crystal; space group; method; net magnetization [Bohr magnetons per atom]
Ti6Re2Os3Hg5; P-4m2; r2SCAN+rVV10; 0.0